| Formula | Symmetry | Theory | Shear modulus [GPa] | Young's modulus [GPa] |
|---|---|---|---|---|
| Ho-Fe-Al compound Ho2Fe3Al | No. 166 | r2SCAN | 57 | 141 |
| Ca-In compound Ca3In | No. 176 | r2SCAN | 10 | 26 |
| MgGa2SiN4 | I-42m | r2SCAN+rVV10 | 111 | 279 |
| cerium iridium platinum boride (CeIrPt2B) | No. 99 | r2SCAN | 67 | 181 |
| Fe-Co compound Fe7Co2 | No. 164 | r2SCAN | 99 | 255 |
| sodium copper fluoride (NaCu3F7) | No. 15 | r2SCAN+U | 31 | 81 |
| ScTa4C4 | I4/m | r2SCAN | 171 | 417 |
| rubidium copper antimonide (Rb2CuSb) | No. 63 | r2SCAN+rVV10 | 7 | 19 |
| Sr3(BO3)2 (strontium orthoborate) | No. 167 | r2SCAN | 21 | 57 |
| half-Heusler ZrPtSn | - | r2SCAN+rVV10 | 72 | 186 |
| barium tungsten nitride (BaWN3) | No. 12 | r2SCAN | 42 | 113 |
| K-Ga compound KGa3 | No. 119 | r2SCAN+rVV10 | 26 | 65 |
| ZnMnSi2O6 | C2/c | r2SCAN | 47 | 120 |
| Mn-Fe-Ga compound Mn2FeGa3 | No. 64 | r2SCAN | 70 | 173 |
| manganese cobalt boride (Mn2Co21B6) | No. 225 | r2SCAN | 89 | 232 |
| SrMg2Bi2 | P-3m1 | r2SCAN | 26 | 62 |
| huntite-type SmGa3(BO3)4 | - | r2SCAN | 66 | 178 |
| Y-Mo-Co compound YMo2Co10 | No. 71 | r2SCAN | 73 | 192 |
| hafnium gallium carbide (Hf4GaC3) | No. 194 | r2SCAN | 143.9 | 342 |
| lithium nickel titanium oxide (Li4Ni3Ti5O16) | No. 10 | r2SCAN+U | 70 | 178 |
| Zn2NiSeO6 | No. 146 | r2SCAN+U | 47 | 129 |
| CsP3O8 | No. 147 | r2SCAN | 42 | 98 |
| Au-Hg-Sn compound Au12HgSn6 | No. 148 | r2SCAN+rVV10 | 19 | 54 |
| yttrium magnesium sulfide (Y4MgS7) | No. 8 | r2SCAN+rVV10 | 40 | 103 |